Computed values

## Ba2V3O9 in P21, Rh substituting for V (site 2 of 3), 1 in 6
hybrid DFT (HSE06) results
length of lattice vector a: 8.480 angstrom
b: 5.890 angstrom
cell parameter along the c axis: 9.379 angstrom
⟨d⟩ from the doped site to its 4 NNs: 1.815 angstrom
per-atom volume change ΔV/V0: 0.864 %

## WCr in Pm3̄m, No. 221, vanadium at the tungsten position, 25% V-doped
DFT (r2SCAN) results
length of lattice vector a: 2.987 angstrom
⟨d⟩ from the doped site to its 8 NNs: 2.587 angstrom
per-atom volume change ΔV/V0: -2.345 %

## rhombohedral BiFeO3 in R3c
hybrid DFT (HSE06) results
length of lattice vector a: 5.577 angstrom
cell parameter along the c axis: 13.98 angstrom
experimental value: a = 5.578, c = 13.862 Å (rhombohedral, powder, XRD Rietveld)

## Fe₃Pt₂Ni₇ in P4/mmm, No. 123
DFT (r2SCAN) results
length of lattice vector a: 3.624 angstrom
cell parameter along the c axis: 10.79 angstrom

## IrTe6I3 in R-3c, Pt substituting for Ir, 1 in 4
r2SCAN+rVV10 results
length of lattice vector a: 15.47 angstrom
cell parameter along the c axis: 10.04 angstrom
⟨d⟩ from the doped site to its 6 NNs: 2.725 angstrom
per-atom volume change ΔV/V0: -0.006 %

## Bi₄Si₃O₁₂ in I4̄3d, No. 220, selenium at the oxygen position, 1 out of 24
hybrid DFT (HSE06) results
length of lattice vector a: 10.54 angstrom
average nearest-neighbor distance at the doped site: 2.232 angstrom
per-atom volume change ΔV/V0: 5.359 %

## MgHgZnS3 in C2, Au substituting for Hg, 1 in 5
DFT (r2SCAN) results
length of lattice vector a: 5.520 angstrom
b: 17.14 angstrom
cell parameter along the c axis: 3.965 angstrom
⟨d⟩ from the doped site to its 4 NNs: 2.470 angstrom
per-atom volume change ΔV/V0: -1.100 %

## Pd₅Ni in R32, No. 155
DFT (r2SCAN) results
length of lattice vector a: 4.696 angstrom
cell parameter along the c axis: 13.63 angstrom
theoretical density: 11.31 g cm⁻³
average nearest-neighbour interatomic distance: 2.707 angstrom
minimum interatomic distance: 2.703 angstrom

## tetragonal spinel GeCu₂O₄, selenium at the copper position, 1 out of 8
hybrid DFT (HSE06) results
remark: not the ground state
length of lattice vector a: 5.515 angstrom
cell parameter along the c axis: 11.10 angstrom
⟨d⟩ from the doped site to its 4 NNs: 2.041 angstrom
per-atom volume change ΔV/V0: 10.30 %

## CaMn₄Al₈ in Immm, No. 71
DFT (r2SCAN) results
remark: not the ground state; doubtful
length of lattice vector a: 4.885 angstrom
b: 8.779 angstrom
cell parameter along the c axis: 8.779 angstrom

## CsRbAu2 in Fm-3m, Sr substituting for Cs, 1 in 8
DFT (r2SCAN) results
length of lattice vector a: 8.324 angstrom
⟨d⟩ from the doped site to its 8 NNs: 3.194 angstrom
per-atom volume change ΔV/V0: -2.284 %

## Ga2Al6N7P in P3m1
DFT (r2SCAN) results
length of lattice vector a: 3.195 angstrom
cell parameter along the c axis: 20.91 angstrom

## RuRh4Al5 in P4/mmm
DFT (r2SCAN) results
length of lattice vector a: 2.981 angstrom
cell parameter along the c axis: 14.86 angstrom

## Y₂H₂ClI₃ in P3m1, No. 156
r2SCAN+D3(BJ) results
length of lattice vector a: 3.929 angstrom
cell parameter along the c axis: 14.86 angstrom

## TiW₃ in R3̄m, No. 166
DFT (r2SCAN) results
length of lattice vector a: 8.905 angstrom
cell parameter along the c axis: 2.767 angstrom
theoretical density: 15.71 g cm⁻³
average nearest-neighbour interatomic distance: 2.731 angstrom
minimum interatomic distance: 2.731 angstrom

## Sn3GeS3Se5 in Pm, Cl substituting for Se (site 1 of 5), 1 in 10
r2SCAN+D3(BJ) results
length of lattice vector a: 6.419 angstrom
b: 3.720 angstrom
cell parameter along the c axis: 12.26 angstrom
⟨d⟩ from the doped site to its 3 NNs: 2.755 angstrom
per-atom volume change ΔV/V0: 0.360 %

## La2RhSe in R-3m, S substituting for Se, 1 in 7
DFT (r2SCAN) results
length of lattice vector a: 4.176 angstrom
cell parameter along the c axis: 21.92 angstrom
⟨d⟩ from the doped site to its 6 NNs: 3.080 angstrom
per-atom volume change ΔV/V0: -0.687 %

## ordered Sn₀.₁₂₅Ge₀.₁₂₅Si₀.₇₅ in Pmm2, No. 25, indium at the germanium position, 1 out of 4
DFT (r2SCAN) results
length of lattice vector a: 3.986 angstrom
b: 3.951 angstrom
cell parameter along the c axis: 11.36 angstrom
⟨d⟩ from the doped site to its 4 NNs: 2.555 angstrom
per-atom volume change ΔV/V0: 1.481 %

## Y₅Ge₃ in P6₃/mcm, No. 193, lithium at the germanium position, 8.33% Li-doped
DFT (r2SCAN) results
length of lattice vector a: 8.522 angstrom
cell parameter along the c axis: 6.440 angstrom
⟨d⟩ from the doped site to its 11 NNs: 3.258 angstrom
per-atom volume change ΔV/V0: 0.968 %

## AgInSe2 in R-3m
DFT (r2SCAN) results
length of lattice vector a: 3.965 angstrom
cell parameter along the c axis: 19.88 angstrom
experimental value: a = 3.947, c = 19.884 Å (α-NaFeO2 type, 300 K, metastable high-pressure phase at 1 bar)

## hexagonal MgB₂, zirconium at the magnesium position, 12.5% Zr-doped
DFT (r2SCAN) results
length of lattice vector a: 3.082 angstrom
cell parameter along the c axis: 3.524 angstrom
⟨d⟩ from the doped site to its 12 NNs: 2.516 angstrom
per-atom volume change ΔV/V0: 1.253 %

## BeO in P42/mnm, As substituting for O, 1 in 16
hybrid DFT (HSE06) results
length of lattice vector a: 4.708 angstrom
cell parameter along the c axis: 2.757 angstrom
⟨d⟩ from the doped site to its 4 NNs: 2.052 angstrom
per-atom volume change ΔV/V0: 7.913 %

## In3GaAl3P7 in Imm2, Hf substituting for In (site 1 of 3), 1 in 6
DFT (r2SCAN) results
length of lattice vector a: 3.973 angstrom
b: 3.982 angstrom
cell parameter along the c axis: 40.01 angstrom
⟨d⟩ from the doped site to its 4 NNs: 2.499 angstrom
per-atom volume change ΔV/V0: 0.002 %

## Pd2Sb in Cc, Ge substituting for Sb (9-fold site), 1 in 12
DFT (r2SCAN) results
length of lattice vector a: 3.436 angstrom
b: 17.46 angstrom
cell parameter along the c axis: 6.951 angstrom
⟨d⟩ from the doped site to its 9 NNs: 2.638 angstrom
per-atom volume change ΔV/V0: -1.164 %